| Formula | Symmetry | Method | Formation enthalpy [eV per atom] |
|---|---|---|---|
| Nb3Ni5Sb5 | Imm2 | DFT-PBE | -0.27 |
| LiNb4S8 | R3m | DFT-r2SCAN | -1.32 |